Calculated properties

DFT (PBEsol) run on ZrGaZn2 (I4/mmm) finished: volume = 16.5 Å³/atom